{"formula": "orthorhombic Pd1 Rb2 Se2", "sg": "Immm", "case": "at 300 K", "xc": "r²SCAN+rVV10", "median phonon mean free path for heat conduction [nm]": 18, "median velocity of the phonons responsible for heat conduction [km/s]": 1.9, "median relaxation time of heat-carrying phonons [ps]": 8.8}
{"formula": "ZnSiN2", "sg": "I-42d", "case": "at 600 K", "xc": "r2SCAN", "median phonon mean free path for heat conduction [nm]": 200, "median velocity of the phonons responsible for heat conduction [km/s]": 4.9, "median relaxation time of heat-carrying phonons [ps]": 32}